Computed values

Crystal	Symmetry	Case	Theory	Remark	Result
(Si, Ce) co-doped monoclinic Hf0.5Zr0.5O2 (P21/c) with 6.25% Si and 6.25% Ce on the cation sites	-	0 GPa, Hf14Zr14Si2Ce2O64 quasirandom supercell, single configuration	HSE	not checked against measurements	computed energy band gap (counting any defect levels) 4.12 eV
otherwise adsorbate-free AlN(10-10)	-	reaction GaCl2* → GaCl* + Cl* (decomposition of an adsorbed fragment; the group's Cl moves to a surface Al atom that is three or more bonds from its site, and its Ga atom bonds to a surface N atom that is two bonds from its site) at two bonded surface atoms (Al-H and N-GaCl2), simulation cell of area 1.23 nm²	HSE06-D3(BJ)//r²SCAN+rVV10	its k-points omit Γ, so the gap may be too wide; the initial surface has a lower form; the surface rearranged as it relaxed	computed band gap of the thin slab before the reaction step (surface states included) 3.73 eV; highest occupied level of the slab relative to the vacuum level before the reaction -6.31 eV; energy of the slab's lowest unoccupied state relative to the vacuum level before reaction -2.59 eV
hexagonal lanthana	-	Al on the La site neighboring the O vacancy (Al_La–V_O), charge -2, spin 1, on the O site with 4 La at a mean 2.39 Å, about C1 symmetry, nucleus: Al with 3 O at 1.83 to 1.86 Å, part of the defect, 3.91 Å from the atom with the most spin	r²SCAN on HSE06 geometries	the ground state is unsure; probably depends on the cell's size	aluminum-27 nuclear quadrupole coupling eQV_zz/h 8.41 MHz; net spin within the atom's Voronoi cell 0.002 electrons
gas-phase reaction Rh(iPr-amd)3 + NH3 → Rh(NH2)(iPr-amd)2 + HiPr-amd	-	iPr-amd: N,N'-diisopropylacetamidinato	transition-state theory on r²SCAN-D4//PBE0-D3(BJ)	not checked against measurements; the saddle lies below the separated products; the barrier from the reactants' complex may be much higher	log10 of the pseudo-first-order rate constant in s⁻¹ at 100 Pa of co-reactant and 200 °C -1.4; log10 of the pseudo-first-order rate constant in s⁻¹ at 100 Pa of co-reactant and 300 °C 0.9; log10 of the pseudo-first-order rate constant in s⁻¹ at 100 Pa of co-reactant and 400 °C 1.8
an extra Ni atom in amorphous SiO2 of low density	-	charge 0, mean over cells	r²SCAN+rVV10 on r²SCAN geometries	not checked against measurements; the glass is a bond-switching model	energy barrier to migrate 10 Å from the most stable site 1.36 eV
monoclinic hafnia	P21/c, monoclinic	Lu on the Hf site (Lu_Hf), charge 0, spin 1/2, about C1 symmetry, nucleus: Lu with 7 O at 2.14 to 2.33 Å, part of the defect, 2.25 Å from the atom with the most spin	HSE	a lower, rearranged state exists; the isotropic part lacks core polarization	isotropic hyperfine constant a_iso of lutetium-175 -32.7 MHz; anisotropic ¹⁷⁵Lu hyperfine constant b (A∥ = a + 2b) -1.04 MHz
dissociation of adsorbed SiF2I into adsorbed SiFI and F on the Si/Ti-terminated Ti5Si3(0001) surface	-	-	rev-vdW-DF2	the program warned about an electronic state; the barrier may be too low, as DFT didn't follow the whole path	r(Si···F) of the scissile bond in the transition structure 2.45 Å; modulus of the imaginary harmonic frequency of the transition structure on a rigid slab 87 cm⁻¹; q_Bader(ads) at the TS -1.17 e; ΔE_ZPE‡ for the forward reaction -0.03 eV
non-crystalline In-Zn oxide of metal composition In:Zn = 1:3	-	O atom (neighbours Zn at 1.94 Å (which has 4 O), Zn at 1.96 Å (4 O), Zn at 2.01 Å (4 O), Zn at 2.01 Å (3 O); 2.4 Å from the defect) at an O vacancy (charge 0; the missing O was bonded to 2 In and 1 Zn; nearest metals Zn at 1.2 Å, In at 1.9 Å, In at 2.1 Å, Zn at 3.2 Å and Zn at 3.4 Å), spectrum broadened by 1 eV, photon energies calibrated using the experimental ZnO peak	LAK with a full core hole on r²SCAN geometries	such values missed their lab check; a learned potential made the glass	oxygen K-edge XAS onset (0.25 Mb cross-section threshold) 532.10 eV; E_centroid (O K-edge XAS, 528–548 eV) 538.81 eV; O K-edge XANES peak energy (peak 1 of 4) 534.4 eV; O K-edge absorption peak energy (2nd of 4 peaks) 537.5 eV; O K-edge absorption peak energy (3rd of 4 peaks) 543.5 eV; location of the 4th of 4 maxima in the O K-edge absorption cross-section 546.5 eV
macedonite (PTO)	-	Br on the O site (Br_O), substitutional site 1b, coordination number 1 with Ti ligands, mean bond length at the site 1.76 Å	r²SCAN	-	Bader charge on Br for defect charge state q = +1 -0.60 e
beta-silicon nitride	-	H at an interstitial site neighboring H at an interstitial site (H_i–H_i), N↑ − N↓ equivalent to 0 μB at q = +2 and 1 μB at q = +1	DD-r²SCAN	one charge is never the lowest (negative U); the pair isn't bound at some charges; one vibration describes it poorly; such barriers missed their lab check, and real ones can be far lower	classical barrier to hole trapping by the defect in charge state +1, from configuration-coordinate curves 0.01 eV
the gas-phase ligand exchange Ni(Me-amd)2 + AlH3 → NiH(Me-amd) + AlH2(Me-amd)	-	Me-amd: N,N'-dimethylacetamidinate	ωB97M-V//ωB97X-D3(BJ)	not checked against measurements	TS enthalpy at 298 K vs. separated reactants (triplet path, step 2 of 2) -155.5 kJ mol⁻¹
reaction [CH3][N]1[SiH]2[N]([CH3])[C]12[CH3]* → cyclo[C(CH3)N(CH3)SiHN(CH3)]* on Ni/Si-terminated NiSi(010) (axes b < a < c)	-	-	harmonic transition-state theory on r²SCAN+rVV10//rev-vdW-DF2	the same calculation in rev-vdW-DF2 missed its lab check on barriers; a pose with a barely broken bond is lower; it probably has a faster way to split; an earlier saddle may be higher; further bonds break past the saddle	log10(k1/s⁻¹), forward step, T = 200 °C 13.0; log10(k1/s⁻¹), forward step, T = 300 °C 13.1; log10(k1/s⁻¹), forward step, T = 400 °C 13.1
transition state in the aqueous oxidation of the Si-H bond of SiH(GeH3)2-H (a cluster model of SiGe) by H2SO5	-	3 further explicit waters, etchant at 1 mol/L, its parts already together, one-step oxidation; at this point: Si-O forms, H-O forms, Si-H breaks, O-O breaks and H transfer	B3LYP-D4/C-PCM	-	distance between the central Si and the leaving H 1.588 Å; imaginary frequency magnitude 779 cm⁻¹; interatomic distance r(Si-O) for the developing bond 2.933 Å; angle of the bond being formed to the leaving-group bond 10 degrees
non-crystalline In-Zn oxide of metal composition In:Zn = 2:1	-	O atom (bonded to 4 In; 3.18 Å from the defect) at an O vacancy holding one H (charge +1; as H on metal; the missing O was bonded to 3 In; nearest metals In at 2.1 Å, In at 2.2 Å, In at 2.5 Å, Zn at 3.1 Å and Zn at 3.1 Å)	r²SCAN	not checked against measurements; a learned potential made the glass; without the cell's charged background, about 0.2 eV higher per unit of positive charge; with the core hole its sign may differ	initial-state O 1s binding energy relative to the average for oxygen in the defect-free film 0.12 eV; ΔEB(O 1s, initial state) with respect to the same site in the defect-free cell 0.03 eV
clean β-Ga2O3(010) surface	-	Si atom (in Cl4Si2; bonded to 2 Cl and Si, and to O of the surface; Si-Cl 2.04 Å, Si-Si 2.36 Å, Si-surface O 1.60 Å) of reacted Si2Cl6 (split into Cl4Si2 (on O) and 2 × Cl (on Ga)), at a coverage of 0.73/nm²	r²SCAN ΔSCF on r²SCAN+rVV10 geometries	not checked against measurements; the surface is metastable, as it has a lower form; other products may be lower	Si 2p3/2 BE shift (reference: Si attached to Si and 3 Cl in Si2Cl6 vapor) -1.71 eV; Si 2p3/2 BE shift due to initial-state effects (ref. Si bound to 3 Cl and Si in Si2Cl6 vapour) -0.93 eV; Si 2p3/2 BE shift due to final-state effects (ref. Si bound to 3 Cl and Si in Si2Cl6 vapour) -0.78 eV
association complex formed by SiH3OCH3 and AlH3 in the gas phase before they exchange ligands to yield SiH4 and AlH2(CH3O)	-	singlet state	ωB97X-D3(BJ)	-	ΔS(298 K, 1 bar) relative to separated reactants -138.2 J/(mol K); sum of Hirshfeld charges on the atoms of the first reactant 0.25 e
OH/Ir(211) with 1.6 acac nm⁻² preadsorbed	-	1.82 nm² cell, acac: acetylacetonate	RPBE//rev-vdW-DF2	the same calculation in rev-vdW-DF2 missed its lab check on clean surfaces; the layer has a lower arrangement that the search missed; the search may have missed a lower arrangement of the layer	formation energy relative to H2O(g) and H2(g) -0.20 eV
Ta substituting for Al at the Σ3 (111)[1-10] symmetric tilt grain boundary in CsCl-type NiAl	-	1.76 solutes per nm² of boundary	GGA-PBEsol	not checked against measurements	segregation energy from the same sort of site in bulk NiAl (negative if bound) at the most stable site -0.66 eV
cluster of 6 Ti atoms on the clean rutile TiO2(110) surface	-	most stable configuration found, no reaction with the surface	GGA-PBEsol	the same calculation in r2SCAN+rVV10 missed its lab check; the intact adatom is only metastable; a larger cell may hold a lower, longer shape; rests on an intact structure that is metastable against reacting with the surface; a cluster reacted with the surface in this method; depends on the slab's thickness; the flat form isn't level	−E_form per atom of the adsorbed cluster, relative to isolated adatoms (positive = stable) -0.63 eV
the aqueous cleavage of the Si-O bond of Si(OH)2F-OSiH3 (a cluster model of SiO2) by H3PO4	-	1 further explicit water, etchant at 1 mol/L, associative path	ωB97M-V/SMD//B3LYP-D4	this method missed its lab check	ΔG(separated reactants → reactant complex) at 25 °C 11.9 kJ mol⁻¹; Gibbs energy of activation Δ‡G for TS1 measured from the isolated reactants (formation of the Si-O bond, 25 °C) 28.6 kJ mol⁻¹; ΔG of the first intermediate (adduct) vs. separated reactants at 25 °C 24.0 kJ mol⁻¹; TS2 free energy referenced to the free reactants (H-transfer step, T = 25 °C) 57.5 kJ mol⁻¹; Gibbs energy ΔG of the 2nd intermediate (addition complex) relative to the infinitely separated reactants at 25 °C 53.0 kJ mol⁻¹; ΔG of the product complex vs. separated reactants (25 °C) 28.7 kJ mol⁻¹
ferroelectric orthorhombic (Pca2_1) Hf0.5Zr0.5O2(001) sandwiched between short-circuited Mo(001) electrodes	-	single-domain ordered-alloy slab with 8 cation planes, bcc molybdenum strained to fit it, atomically abrupt interfaces, polarization measured from the cubic fluorite structure	LDA on r²SCAN+rVV10 geometries	the same calculation in r2SCAN+rVV10 missed its lab check; the electrode is strained by up to 5.6%; includes any change in the interface's bonding	electron barrier change ΔΦn upon polarization switching (away from the electrode minus toward it) -0.40 eV
amorphous InGaZnO4	-	O atom (neighbours Ga at 1.85 Å (which has 3 O), Zn at 1.91 Å (3 O), Zn at 1.98 Å (4 O); 2.87 Å from the defect) at an O vacancy holding one H (charge 0; as H on metal; the missing O was bonded to 2 Ga and 2 Zn; nearest metals Zn at 1.7 Å, Zn at 2.0 Å, Ga at 2.2 Å, Ga at 2.4 Å and Zn at 3.4 Å)	r²SCAN	not checked against measurements; a learned potential made the glass; this form is never the stable one in HSE06	one-third of the trace of the ¹⁷O hyperfine tensor -49.5 MHz; smallest-magnitude principal component of the oxygen-17 hyperfine interaction -37.9 MHz; ¹⁷O HFC tensor principal value of intermediate magnitude -38.2 MHz; ¹⁷O HFC tensor principal value of greatest magnitude -72.3 MHz
zircon-type ZrSiO4	-	P on the O site (P_O)	r²SCAN	-	Bader charge on P for defect charge state q = +7 3.90 e; Bader charge on P for defect charge state q = +5 2.36 e; Bader charge on P for defect charge state q = +3 0.89 e; Bader charge on P for defect charge state q = +1 -0.39 e; Bader charge on P for defect charge state q = 0 -1.09 e; Bader charge on P for defect charge state q = -1 -1.56 e
the transition state of the gas-phase ligand exchange B(CH3)3 + SiH3N(CH3)2 → B(CH3)2(N(CH3)2) + SiH3CH3	-	singlet path	ωB97X-D3(BJ)	-	imaginary frequency magnitude 388 cm⁻¹; length of the extra boron-silicon bond connecting the two reaction partners 2.49 Å; Mayer bond index of the additional B–Si bond joining the two reactants 0.17; sum of Hirshfeld charges on the atoms of the first reactant -0.08 e